First-principles data

diffusion Monte Carlo on cohesion (with LDA's fixed nodes) run on BaSiO3 (space group P212121) finished: DMC atomization energy per atom = 6.25 eV atom⁻¹
diffusion Monte Carlo on cohesion (with LDA's fixed nodes) run on rhombohedral ZrGeO3 (space group R-3) finished: DMC atomization energy per atom = 6.21 eV atom⁻¹